Relaxed structures from a DFT study of interstitial B at the 1/2⟨111⟩ edge dislocation in Nb (Im-3m)

They can include metastable forms and reference structures, such as a clean host or a free molecule. Learned potentials proposed many of the starting structures, and made any amorphous part.

The defect in the dipole's cell (BNb414), relaxed in PBEsol with the first 229 atoms held:
415
Lattice="32.6508 0 0 0.5205 27.8185 -2.6723 0 0 8.0168" pbc="T T T"
Nb 3.41 17.716 -1.375
Nb 6.192 17.789 -1.361
Nb 11.879 22.409 -1.353
Nb 11.954 26.943 -1.353
Nb 9.033 27.004 -1.351
Nb 8.995 17.804 -1.336
Nb 11.789 17.762 -1.32
Nb 3.279 22.367 -1.34
Nb 6.155 22.422 -1.344
Nb 9.017 22.437 -1.348
Nb 3.171 26.859 -1.346
Nb 6.121 26.969 -1.348
Nb 3.302 5.685 -0.053
Nb 6.39 5.885 -0.086
Nb 0.581 1.146 -0.026
Nb 15.481 1.141 0.003
Nb 3.584 1.307 -0.032
Nb 12.477 1.31 0.004
Nb 6.557 1.438 -0.029
Nb 9.505 1.443 -0.002
Nb 21.5 5.403 -0.008
Nb 24.36 5.384 -0.013
Nb 27.224 5.407 -0.016
Nb 18.624 5.462 0.002
Nb 30.104 5.469 -0.021
Nb 0.351 5.561 -0.037
Nb 15.724 5.557 0.021
Nb 12.765 5.692 0.037
Nb 21.573 10.046 -0.038
Nb 27.172 10.042 0.006
Nb 18.805 10.137 -0.041
Nb 29.946 10.129 0.016
Nb 16.091 10.279 -0.03
Nb 32.67 10.267 0.012
Nb 2.693 10.448 0
Nb 13.425 10.468 -0.014
Nb 5.356 10.669 -0.003
Nb 10.761 10.688 -0.009
Nb 8.059 10.792 -0.005
Nb 2.559 15.285 -0.034
Nb 13.566 15.306 0.016
Nb 5.293 15.411 -0.029
Nb 10.831 15.423 0.014
Nb 8.061 15.461 -0.008
Nb 5.227 20.105 -0.019
Nb 8.063 20.132 -0.009
Nb 10.899 20.116 -0.001
Nb 5.172 24.683 -0.001
Nb 8.065 24.728 -0.011
Nb 10.952 24.707 -0.021
Nb 9.659 5.895 0.06
Nb 4.67 8.166 1.25
Nb 7.227 8.385 1.241
Nb 17.57 3.249 1.349
Nb 32.135 3.3 1.299
Nb 2.482 3.455 1.286
Nb 5.515 3.633 1.29
Nb 8.533 3.694 1.328
Nb 20.587 7.726 1.312
Nb 23.418 7.691 1.316
Nb 26.255 7.699 1.328
Nb 29.085 7.746 1.334
Nb 17.778 7.8 1.318
Nb 31.895 7.833 1.331
Nb 15.009 7.916 1.344
Nb 2.006 7.959 1.305
Nb 1.711 12.812 1.332
Nb 15.299 12.77 1.318
Nb 4.395 12.996 1.317
Nb 12.624 12.958 1.338
Nb 7.131 13.103 1.322
Nb 9.905 13.091 1.343
Nb 4.333 17.747 1.3
Nb 7.125 17.8 1.319
Nb 9.928 17.796 1.343
Nb 4.239 22.39 1.33
Nb 7.11 22.431 1.327
Nb 9.97 22.432 1.323
Nb 12.837 22.391 1.317
Nb 4.16 26.903 1.324
Nb 12.938 26.906 1.319
Nb 7.095 26.991 1.324
Nb 10.002 26.994 1.32
Nb 14.587 3.4 1.363
Nb 11.556 3.588 1.361
Nb 12.324 8.103 1.392
Nb 9.76 8.363 1.449
Nb 12.713 17.734 1.354
Nb 1.583 1.199 2.643
Nb 4.579 1.356 2.639
Nb 7.54 1.46 2.65
Nb 31.067 5.497 2.647
Nb 1.327 5.598 2.631
Nb 4.307 5.744 2.611
Nb 7.445 5.911 2.619
Nb 19.723 10.1 2.63
Nb 16.988 10.227 2.637
Nb 3.465 15.334 2.638
Nb 6.213 15.436 2.649
Nb 3.344 20.066 2.65
Nb 11.918 24.685 2.648
Nb 13.477 1.254 2.675
Nb 10.491 1.409 2.674
Nb 19.585 5.438 2.669
Nb 22.454 5.392 2.662
Nb 25.314 5.388 2.658
Nb 28.182 5.424 2.655
Nb 16.697 5.521 2.687
Nb 13.761 5.641 2.702
Nb 10.708 5.841 2.738
Nb 28.101 10.064 2.683
Nb 30.86 10.171 2.688
Nb 0.913 10.322 2.68
Nb 14.311 10.4 2.653
Nb 3.578 10.52 2.668
Nb 11.655 10.622 2.663
Nb 6.257 10.727 2.669
Nb 8.96 10.781 2.669
Nb 14.467 15.253 2.684
Nb 11.748 15.392 2.689
Nb 8.987 15.458 2.673
Nb 6.172 20.118 2.656
Nb 9.008 20.131 2.667
Nb 11.842 20.102 2.672
Nb 3.228 24.626 2.676
Nb 6.139 24.705 2.668
Nb 9.026 24.729 2.659
Nb 5.519 8.267 3.889
Nb 30.165 3.218 3.98
Nb 0.478 3.348 3.967
Nb 15.587 3.345 4.031
Nb 3.492 3.516 3.958
Nb 12.568 3.525 4.036
Nb 6.523 3.672 3.973
Nb 9.539 3.677 4.014
Nb 21.529 7.71 3.985
Nb 24.364 7.689 3.992
Nb 27.2 7.711 4.003
Nb 18.711 7.77 3.987
Nb 30.025 7.771 4.008
Nb 0.172 7.871 3.996
Nb 15.926 7.873 4.006
Nb 2.905 8.016 3.965
Nb 13.208 8.029 4.043
Nb 8.07 8.384 3.988
Nb 16.19 12.708 3.986
Nb 32.579 12.689 4.011
Nb 2.602 12.876 4
Nb 13.518 12.897 4.004
Nb 5.299 13.046 3.986
Nb 8.057 13.111 4.001
Nb 10.819 13.059 4.019
Nb 5.261 17.772 3.977
Nb 8.06 17.805 4
Nb 10.86 17.782 4.021
Nb 5.198 22.408 4.001
Nb 8.063 22.436 3.999
Nb 10.923 22.423 3.994
Nb 2.176 26.812 4.002
Nb 5.144 26.94 3.997
Nb 13.928 26.86 3.991
Nb 8.065 27.003 3.995
Nb 10.976 26.972 3.992
Nb 10.613 8.295 4.126
Nb 32.231 1.093 5.322
Nb 14.479 1.197 5.348
Nb 2.585 1.254 5.315
Nb 5.571 1.402 5.312
Nb 11.483 1.362 5.349
Nb 8.523 1.462 5.334
Nb 20.543 5.418 5.339
Nb 23.407 5.386 5.333
Nb 26.268 5.395 5.329
Nb 29.142 5.445 5.326
Nb 32.032 5.528 5.313
Nb 2.31 5.639 5.299
Nb 5.342 5.82 5.266
Nb 20.645 10.069 5.304
Nb 17.893 10.18 5.306
Nb 15.199 10.337 5.321
Nb 1.804 10.383 5.349
Nb 12.541 10.544 5.335
Nb 4.464 10.599 5.34
Nb 9.86 10.743 5.339
Nb 7.158 10.771 5.339
Nb 1.658 15.23 5.313
Nb 4.376 15.377 5.312
Nb 7.136 15.454 5.328
Nb 4.285 20.088 5.324
Nb 7.117 20.128 5.332
Nb 9.954 20.126 5.343
Nb 12.782 20.083 5.344
Nb 4.203 24.656 5.346
Nb 7.102 24.72 5.337
Nb 9.988 24.722 5.328
Nb 12.888 24.658 5.317
Nb 17.661 5.49 5.352
Nb 14.746 5.596 5.37
Nb 11.752 5.76 5.393
Nb 8.58 5.912 5.356
Nb 29.026 10.093 5.359
Nb 31.768 10.217 5.36
Nb 9.91 15.445 5.353
Nb 12.66 15.353 5.362
Nb 31.147 3.257 6.648
Nb 1.477 3.4 6.634
Nb 4.504 3.579 6.631
Nb 3.794 8.084 6.621
Nb 6.368 8.347 6.551
Nb 16.581 3.294 6.699
Nb 13.58 3.459 6.709
Nb 10.547 3.64 6.699
Nb 7.53 3.692 6.659
Nb 19.647 7.746 6.658
Nb 22.473 7.699 6.658
Nb 25.31 7.691 6.669
Nb 28.143 7.726 6.677
Nb 16.848 7.834 6.669
Nb 30.961 7.8 6.679
Nb 1.093 7.912 6.66
Nb 14.101 7.968 6.701
Nb 8.903 8.386 6.742
Nb 0.82 12.751 6.68
Nb 14.409 12.833 6.669
Nb 3.497 12.938 6.667
Nb 11.725 13.014 6.689
Nb 6.211 13.083 6.66
Nb 8.982 13.107 6.681
Nb 11.458 8.194 6.768
Nb 23.906 21.848 -1.525
Nb 25.297 17.053 -1.367
Nb 27.982 17.212 -1.377
Nb 30.638 17.416 -1.381
Nb 0.677 17.582 -1.381
Nb 20.597 22.087 -1.368
Nb 17.627 22.242 -1.357
Nb 14.746 22.342 -1.355
Nb 20.929 26.475 -1.36
Nb 17.921 26.653 -1.361
Nb 14.916 26.816 -1.356
Nb 22.569 17.066 -1.319
Nb 19.897 17.299 -1.325
Nb 17.24 17.495 -1.317
Nb 14.542 17.654 -1.317
Nb 27.152 22.009 -1.275
Nb 30.148 22.175 -1.31
Nb 33.053 22.282 -1.335
Nb 23.895 26.333 -1.345
Nb 26.828 26.397 -1.321
Nb 29.823 26.563 -1.326
Nb 32.834 26.72 -1.336
Nb 21.844 19.584 -0.063
Nb 19.805 24.336 -0.054
Nb 21.448 0.846 -0.004
Nb 24.347 0.802 -0.011
Nb 27.259 0.871 -0.013
Nb 18.489 0.983 -0.007
Nb 30.229 1.002 -0.014
Nb 24.371 10.013 -0.018
Nb 24.378 14.698 -0.019
Nb 21.625 14.779 -0.026
Nb 27.136 14.766 -0.01
Nb 18.924 14.944 -0.01
Nb 29.844 14.923 -0.021
Nb 16.254 15.132 0.006
Nb 32.519 15.109 -0.03
Nb 24.393 19.404 -0.023
Nb 26.942 19.551 0.032
Nb 19.22 19.807 -0.018
Nb 29.554 19.778 -0.011
Nb 32.281 19.927 -0.029
Nb 2.412 20.035 -0.028
Nb 16.49 19.954 0.002
Nb 13.712 20.057 0.003
Nb 22.879 24.116 -0.026
Nb 25.874 24.104 0.001
Nb 28.947 24.302 0.03
Nb 16.793 24.51 -0.037
Nb 31.962 24.472 0.013
Nb 2.259 24.594 0.005
Nb 13.854 24.63 -0.029
Nb 20.508 3.143 1.341
Nb 23.397 3.09 1.328
Nb 26.275 3.108 1.316
Nb 29.184 3.187 1.31
Nb 20.691 12.443 1.297
Nb 23.448 12.358 1.31
Nb 26.224 12.372 1.334
Nb 28.976 12.469 1.344
Nb 17.977 12.588 1.305
Nb 31.684 12.628 1.339
Nb 23.468 17.058 1.33
Nb 26.197 17.051 1.284
Nb 20.788 17.235 1.341
Nb 28.876 17.273 1.293
Nb 31.535 17.47 1.289
Nb 1.582 17.63 1.293
Nb 21.593 22.035 1.252
Nb 28.156 22.057 1.342
Nb 18.61 22.205 1.283
Nb 31.133 22.211 1.329
Nb 1.367 22.312 1.329
Nb 15.709 22.314 1.309
Nb 24.87 26.328 1.327
Nb 21.933 26.416 1.305
Nb 27.83 26.45 1.343
Nb 18.931 26.599 1.308
Nb 30.831 26.615 1.341
Nb 1.186 26.769 1.332
Nb 15.918 26.765 1.314
Nb 18.136 17.441 1.351
Nb 15.447 17.607 1.355
Nb 24.823 21.844 1.484
Nb 22.502 10.027 2.639
Nb 22.535 14.728 2.642
Nb 30.736 14.979 2.646
Nb 0.761 15.168 2.641
Nb 22.747 19.548 2.62
Nb 20.124 19.754 2.631
Nb 0.553 19.967 2.645
Nb 20.802 24.294 2.607
Nb 17.79 24.469 2.624
Nb 14.834 24.594 2.641
Nb 22.419 0.82 2.669
Nb 25.317 0.812 2.661
Nb 19.48 0.938 2.667
Nb 28.246 0.913 2.662
Nb 31.229 1.048 2.653
Nb 16.486 1.091 2.673
Nb 25.306 10.014 2.663
Nb 25.304 14.697 2.658
Nb 28.049 14.802 2.658
Nb 19.824 14.886 2.657
Nb 17.149 15.071 2.672
Nb 25.309 19.33 2.68
Nb 27.847 19.616 2.699
Nb 30.47 19.829 2.654
Nb 17.415 19.915 2.662
Nb 14.648 20.029 2.675
Nb 23.855 24.081 2.67
Nb 26.937 24.189 2.666
Nb 29.964 24.37 2.682
Nb 32.94 24.519 2.679
Nb 21.474 3.118 4.011
Nb 24.353 3.089 3.996
Nb 27.239 3.129 3.985
Nb 18.557 3.211 4.018
Nb 21.603 12.401 3.971
Nb 24.374 12.352 3.99
Nb 27.148 12.393 4.01
Nb 18.876 12.532 3.973
Nb 29.883 12.517 4.015
Nb 24.381 16.986 3.99
Nb 27.096 17.136 3.98
Nb 21.669 17.153 4.001
Nb 29.762 17.342 3.972
Nb 19.01 17.367 4.014
Nb 32.428 17.527 3.965
Nb 16.348 17.552 4.024
Nb 2.495 17.674 3.966
Nb 13.629 17.695 4.027
B 24.377 21.02 3.98
Nb 22.336 21.969 3.956
Nb 26.422 21.956 4.029
Nb 29.243 22.127 4.022
Nb 19.515 22.156 3.968
Nb 32.092 22.249 4.008
Nb 2.322 22.341 4.003
Nb 16.669 22.281 3.982
Nb 13.793 22.368 3.989
Nb 25.848 26.344 4.021
Nb 22.917 26.355 3.978
Nb 19.925 26.545 3.984
Nb 28.832 26.515 4.017
Nb 16.916 26.716 3.984
Nb 31.836 26.674 4.013
Nb 23.39 0.804 5.34
Nb 26.286 0.833 5.333
Nb 20.47 0.89 5.341
Nb 17.488 1.038 5.342
Nb 29.233 0.951 5.335
Nb 23.436 10.015 5.317
Nb 26.241 10.024 5.344
Nb 23.454 14.702 5.321
Nb 26.224 14.721 5.338
Nb 20.715 14.819 5.324
Nb 28.942 14.868 5.327
Nb 18.033 15.002 5.342
Nb 31.622 15.048 5.318
Nb 23.464 19.331 5.293
Nb 20.929 19.648 5.291
Nb 18.302 19.858 5.335
Nb 31.355 19.888 5.327
Nb 1.475 20.004 5.317
Nb 15.568 19.994 5.347
Nb 24.903 24.079 5.326
Nb 21.819 24.209 5.326
Nb 18.79 24.404 5.31
Nb 15.817 24.557 5.313
Nb 15.361 15.192 5.353
Nb 26.024 19.536 5.357
Nb 28.646 19.728 5.355
Nb 27.951 24.267 5.387
Nb 30.963 24.433 5.369
Nb 1.276 24.556 5.351
Nb 22.527 12.377 6.646
Nb 19.781 12.482 6.642
Nb 22.436 3.099 6.678
Nb 25.314 3.093 6.664
Nb 19.534 3.175 6.688
Nb 28.209 3.156 6.655
Nb 25.301 12.356 6.671
Nb 28.062 12.433 6.686
Nb 17.081 12.645 6.654
Nb 30.784 12.572 6.686

The defect in the dipole's cell (BNb414), relaxed in PBEsol with the first 233 atoms held:
415
Lattice="32.6508 0 0 0.5205 27.8185 -2.6723 0 0 8.0168" pbc="T T T"
Nb 3.41 17.716 -1.375
Nb 6.192 17.789 -1.361
Nb 11.879 22.409 -1.353
Nb 11.954 26.943 -1.353
Nb 9.033 27.004 -1.351
Nb 8.995 17.804 -1.336
Nb 11.789 17.762 -1.32
Nb 6.155 22.422 -1.344
Nb 9.017 22.437 -1.348
Nb 3.171 26.859 -1.346
Nb 6.121 26.969 -1.348
Nb 3.302 5.685 -0.053
Nb 6.39 5.885 -0.086
Nb 0.581 1.146 -0.026
Nb 15.481 1.141 0.003
Nb 3.584 1.307 -0.032
Nb 12.477 1.31 0.004
Nb 6.557 1.438 -0.029
Nb 9.505 1.443 -0.002
Nb 21.5 5.403 -0.008
Nb 24.36 5.384 -0.013
Nb 27.224 5.407 -0.016
Nb 18.624 5.462 0.002
Nb 30.104 5.469 -0.021
Nb 0.351 5.561 -0.037
Nb 15.724 5.557 0.021
Nb 12.765 5.692 0.037
Nb 21.573 10.046 -0.038
Nb 24.371 10.016 -0.019
Nb 27.172 10.042 0.006
Nb 18.805 10.137 -0.041
Nb 29.946 10.129 0.016
Nb 16.091 10.279 -0.03
Nb 32.67 10.267 0.012
Nb 2.693 10.448 0
Nb 13.425 10.468 -0.014
Nb 5.356 10.669 -0.003
Nb 10.761 10.688 -0.009
Nb 8.059 10.792 -0.005
Nb 2.559 15.285 -0.034
Nb 13.566 15.306 0.016
Nb 5.293 15.411 -0.029
Nb 10.831 15.423 0.014
Nb 8.061 15.461 -0.008
Nb 5.227 20.105 -0.019
Nb 8.063 20.132 -0.009
Nb 10.899 20.116 -0.001
Nb 13.863 24.626 -0.031
Nb 5.172 24.683 -0.001
Nb 8.065 24.728 -0.011
Nb 10.952 24.707 -0.021
Nb 9.659 5.895 0.06
Nb 4.67 8.166 1.25
Nb 7.227 8.385 1.241
Nb 17.57 3.249 1.349
Nb 32.135 3.3 1.299
Nb 2.482 3.455 1.286
Nb 5.515 3.633 1.29
Nb 8.533 3.694 1.328
Nb 20.587 7.726 1.312
Nb 23.418 7.691 1.316
Nb 26.255 7.699 1.328
Nb 29.085 7.746 1.334
Nb 17.778 7.8 1.318
Nb 31.895 7.833 1.331
Nb 15.009 7.916 1.344
Nb 2.006 7.959 1.305
Nb 1.711 12.812 1.332
Nb 15.299 12.77 1.318
Nb 4.395 12.996 1.317
Nb 12.624 12.958 1.338
Nb 7.131 13.103 1.322
Nb 9.905 13.091 1.343
Nb 4.333 17.747 1.3
Nb 7.125 17.8 1.319
Nb 9.928 17.796 1.343
Nb 4.239 22.39 1.33
Nb 7.11 22.431 1.327
Nb 9.97 22.432 1.323
Nb 12.837 22.391 1.317
Nb 4.16 26.903 1.324
Nb 12.938 26.906 1.319
Nb 7.095 26.991 1.324
Nb 10.002 26.994 1.32
Nb 14.587 3.4 1.363
Nb 11.556 3.588 1.361
Nb 12.324 8.103 1.392
Nb 9.76 8.363 1.449
Nb 12.713 17.734 1.354
Nb 1.583 1.199 2.643
Nb 4.579 1.356 2.639
Nb 7.54 1.46 2.65
Nb 31.067 5.497 2.647
Nb 1.327 5.598 2.631
Nb 4.307 5.744 2.611
Nb 7.445 5.911 2.619
Nb 22.504 10.029 2.639
Nb 19.723 10.1 2.63
Nb 16.988 10.227 2.637
Nb 3.465 15.334 2.638
Nb 6.213 15.436 2.649
Nb 11.918 24.685 2.648
Nb 13.477 1.254 2.675
Nb 10.491 1.409 2.674
Nb 19.585 5.438 2.669
Nb 22.454 5.392 2.662
Nb 25.314 5.388 2.658
Nb 28.182 5.424 2.655
Nb 16.697 5.521 2.687
Nb 13.761 5.641 2.702
Nb 10.708 5.841 2.738
Nb 25.306 10.019 2.662
Nb 28.101 10.064 2.683
Nb 30.86 10.171 2.688
Nb 0.913 10.322 2.68
Nb 14.311 10.4 2.653
Nb 3.578 10.52 2.668
Nb 11.655 10.622 2.663
Nb 6.257 10.727 2.669
Nb 8.96 10.781 2.669
Nb 14.467 15.253 2.684
Nb 11.748 15.392 2.689
Nb 8.987 15.458 2.673
Nb 6.172 20.118 2.656
Nb 9.008 20.131 2.667
Nb 11.842 20.102 2.672
Nb 3.228 24.626 2.676
Nb 6.139 24.705 2.668
Nb 9.026 24.729 2.659
Nb 5.519 8.267 3.889
Nb 0.478 3.348 3.967
Nb 15.587 3.345 4.031
Nb 3.492 3.516 3.958
Nb 12.568 3.525 4.036
Nb 6.523 3.672 3.973
Nb 9.539 3.677 4.014
Nb 21.529 7.71 3.985
Nb 24.364 7.689 3.992
Nb 27.2 7.711 4.003
Nb 18.711 7.77 3.987
Nb 30.025 7.771 4.008
Nb 0.172 7.871 3.996
Nb 15.926 7.873 4.006
Nb 2.905 8.016 3.965
Nb 13.208 8.029 4.043
Nb 8.07 8.384 3.988
Nb 16.19 12.708 3.986
Nb 32.579 12.689 4.011
Nb 2.602 12.876 4
Nb 13.518 12.897 4.004
Nb 5.299 13.046 3.986
Nb 8.057 13.111 4.001
Nb 10.819 13.059 4.019
Nb 13.632 17.699 4.026
Nb 5.261 17.772 3.977
Nb 8.06 17.805 4
Nb 10.86 17.782 4.021
Nb 5.198 22.408 4.001
Nb 8.063 22.436 3.999
Nb 10.923 22.423 3.994
Nb 5.144 26.94 3.997
Nb 13.928 26.86 3.991
Nb 8.065 27.003 3.995
Nb 10.976 26.972 3.992
Nb 10.613 8.295 4.126
Nb 14.479 1.197 5.348
Nb 2.585 1.254 5.315
Nb 5.571 1.402 5.312
Nb 11.483 1.362 5.349
Nb 8.523 1.462 5.334
Nb 20.543 5.418 5.339
Nb 23.407 5.386 5.333
Nb 26.268 5.395 5.329
Nb 29.142 5.445 5.326
Nb 32.032 5.528 5.313
Nb 2.31 5.639 5.299
Nb 5.342 5.82 5.266
Nb 23.437 10.02 5.318
Nb 26.24 10.027 5.343
Nb 20.645 10.069 5.304
Nb 17.893 10.18 5.306
Nb 15.199 10.337 5.321
Nb 1.804 10.383 5.349
Nb 12.541 10.544 5.335
Nb 4.464 10.599 5.34
Nb 9.86 10.743 5.339
Nb 7.158 10.771 5.339
Nb 1.658 15.23 5.313
Nb 4.376 15.377 5.312
Nb 7.136 15.454 5.328
Nb 4.285 20.088 5.324
Nb 7.117 20.128 5.332
Nb 9.954 20.126 5.343
Nb 12.782 20.083 5.344
Nb 4.203 24.656 5.346
Nb 7.102 24.72 5.337
Nb 9.988 24.722 5.328
Nb 12.888 24.658 5.317
Nb 17.661 5.49 5.352
Nb 14.746 5.596 5.37
Nb 11.752 5.76 5.393
Nb 8.58 5.912 5.356
Nb 29.026 10.093 5.359
Nb 31.768 10.217 5.36
Nb 15.363 15.196 5.351
Nb 9.91 15.445 5.353
Nb 12.66 15.353 5.362
Nb 31.147 3.257 6.648
Nb 1.477 3.4 6.634
Nb 4.504 3.579 6.631
Nb 3.794 8.084 6.621
Nb 6.368 8.347 6.551
Nb 16.581 3.294 6.699
Nb 13.58 3.459 6.709
Nb 10.547 3.64 6.699
Nb 7.53 3.692 6.659
Nb 19.647 7.746 6.658
Nb 22.473 7.699 6.658
Nb 25.31 7.691 6.669
Nb 28.143 7.726 6.677
Nb 16.848 7.834 6.669
Nb 30.961 7.8 6.679
Nb 1.093 7.912 6.66
Nb 14.101 7.968 6.701
Nb 8.903 8.386 6.742
Nb 17.082 12.647 6.652
Nb 0.82 12.751 6.68
Nb 14.409 12.833 6.669
Nb 3.497 12.938 6.667
Nb 11.725 13.014 6.689
Nb 6.211 13.083 6.66
Nb 8.982 13.107 6.681
Nb 11.458 8.194 6.768
Nb 25.288 17.033 -1.352
Nb 27.973 17.193 -1.377
Nb 30.638 17.416 -1.382
Nb 0.676 17.584 -1.388
Nb 26.941 21.974 -1.396
Nb 17.659 22.24 -1.356
Nb 30.115 22.159 -1.357
Nb 14.757 22.342 -1.355
Nb 33.052 22.28 -1.354
Nb 23.883 26.385 -1.355
Nb 26.816 26.393 -1.374
Nb 20.923 26.483 -1.358
Nb 17.923 26.65 -1.354
Nb 14.923 26.812 -1.353
Nb 22.574 17.091 -1.323
Nb 19.897 17.295 -1.319
Nb 17.242 17.499 -1.315
Nb 14.544 17.656 -1.316
Nb 20.563 22.09 -1.341
Nb 3.284 22.368 -1.348
Nb 29.813 26.538 -1.345
Nb 32.83 26.709 -1.347
Nb 23.506 21.92 -1.023
Nb 24.354 0.825 -0.014
Nb 21.442 0.86 -0.003
Nb 27.269 0.871 -0.021
Nb 18.482 0.979 0
Nb 30.232 0.992 -0.022
Nb 24.378 14.699 -0.01
Nb 21.622 14.773 -0.021
Nb 27.136 14.757 -0.006
Nb 18.926 14.942 -0.003
Nb 29.84 14.923 -0.02
Nb 16.256 15.133 0.006
Nb 32.517 15.11 -0.032
Nb 24.389 19.38 0.025
Nb 21.818 19.542 -0.047
Nb 19.211 19.808 -0.001
Nb 29.554 19.773 -0.032
Nb 32.28 19.932 -0.044
Nb 2.412 20.037 -0.034
Nb 16.497 19.958 0.005
Nb 13.715 20.06 0.002
Nb 25.871 24.143 -0.037
Nb 22.811 24.227 0.039
Nb 19.804 24.334 -0.012
Nb 28.925 24.272 -0.041
Nb 16.816 24.503 -0.028
Nb 31.947 24.456 -0.01
Nb 2.257 24.592 -0.003
Nb 26.945 19.528 0.055
Nb 20.498 3.149 1.34
Nb 23.392 3.102 1.329
Nb 26.281 3.109 1.318
Nb 29.186 3.181 1.307
Nb 20.691 12.44 1.299
Nb 23.449 12.363 1.313
Nb 26.223 12.372 1.335
Nb 28.975 12.469 1.344
Nb 17.977 12.589 1.305
Nb 31.683 12.629 1.34
Nb 26.18 17.065 1.307
Nb 28.866 17.277 1.289
Nb 31.536 17.474 1.285
Nb 1.581 17.631 1.287
Nb 24.93 21.904 1.327
Nb 21.594 22.015 1.341
Nb 28.175 22.059 1.278
Nb 18.612 22.193 1.332
Nb 31.129 22.206 1.302
Nb 1.364 22.313 1.32
Nb 15.713 22.312 1.319
Nb 21.917 26.438 1.336
Nb 24.872 26.372 1.32
Nb 27.834 26.455 1.307
Nb 18.92 26.594 1.324
Nb 30.834 26.611 1.323
Nb 1.182 26.767 1.325
Nb 15.92 26.76 1.32
Nb 23.484 17.033 1.353
Nb 20.792 17.226 1.36
Nb 18.128 17.438 1.359
Nb 15.449 17.609 1.359
Nb 25.32 0.83 2.65
Nb 28.253 0.906 2.648
Nb 31.23 1.04 2.646
Nb 30.734 14.983 2.646
Nb 0.759 15.17 2.64
Nb 22.676 19.489 2.602
Nb 30.459 19.84 2.634
Nb 0.548 19.969 2.633
Nb 3.347 20.064 2.646
Nb 26.954 24.255 2.59
Nb 17.806 24.442 2.648
Nb 29.957 24.36 2.649
Nb 14.836 24.59 2.645
Nb 22.417 0.846 2.667
Nb 19.474 0.933 2.67
Nb 16.483 1.088 2.675
Nb 22.538 14.738 2.654
Nb 25.304 14.706 2.666
Nb 28.046 14.805 2.663
Nb 19.822 14.885 2.662
Nb 17.146 15.071 2.676
Nb 25.224 19.42 2.727
Nb 27.816 19.601 2.672
Nb 20.101 19.735 2.662
Nb 17.409 19.917 2.682
Nb 14.645 20.031 2.68
Nb 23.889 24.137 2.664
Nb 20.839 24.245 2.673
Nb 32.933 24.514 2.667
Nb 26.292 21.967 3.679
Nb 21.468 3.119 4.007
Nb 24.356 3.103 3.996
Nb 27.246 3.127 3.986
Nb 18.552 3.208 4.019
Nb 30.164 3.217 3.977
Nb 21.607 12.407 3.974
Nb 24.374 12.357 3.992
Nb 27.145 12.397 4.011
Nb 18.877 12.534 3.973
Nb 29.884 12.518 4.016
Nb 24.381 17.041 4.012
Nb 27.095 17.125 3.973
Nb 21.681 17.151 4.03
Nb 29.759 17.341 3.966
Nb 19.022 17.377 4.029
Nb 32.428 17.527 3.959
Nb 16.349 17.558 4.032
Nb 2.494 17.676 3.964
Nb 22.857 21.941 4
Nb 19.63 22.143 3.991
Nb 29.199 22.118 3.973
Nb 32.077 22.247 3.993
Nb 2.318 22.341 3.996
Nb 16.678 22.277 3.992
Nb 13.792 22.369 3.992
Nb 22.934 26.375 4.018
Nb 25.865 26.395 3.998
Nb 19.941 26.522 3.992
Nb 28.831 26.503 4.003
Nb 16.923 26.699 3.992
Nb 31.831 26.663 4
Nb 2.177 26.815 3.998
Nb 23.388 0.826 5.342
Nb 20.459 0.891 5.346
Nb 26.291 0.855 5.326
Nb 29.24 0.948 5.324
Nb 17.485 1.029 5.348
Nb 32.231 1.096 5.32
Nb 23.455 14.716 5.327
Nb 26.223 14.723 5.341
Nb 20.72 14.823 5.328
Nb 28.944 14.859 5.331
Nb 18.038 15.01 5.343
Nb 31.623 15.049 5.317
Nb 23.547 19.453 5.326
Nb 20.998 19.668 5.321
Nb 28.663 19.715 5.323
Nb 18.332 19.866 5.346
Nb 31.354 19.885 5.309
Nb 1.477 20.006 5.308
B 24.866 21.566 5.306
Nb 24.876 24.002 5.325
Nb 21.852 24.198 5.338
Nb 27.908 24.224 5.315
Nb 18.818 24.388 5.308
Nb 30.939 24.407 5.346
Nb 15.822 24.546 5.316
Nb 1.273 24.552 5.341
Nb 26.101 19.479 5.388
Nb 15.577 19.998 5.352
Nb 19.781 12.484 6.644
Nb 22.432 3.103 6.674
Nb 25.32 3.105 6.662
Nb 19.53 3.171 6.687
Nb 28.218 3.158 6.654
Nb 22.527 12.38 6.651
Nb 25.299 12.359 6.671
Nb 28.062 12.428 6.687
Nb 30.786 12.572 6.687
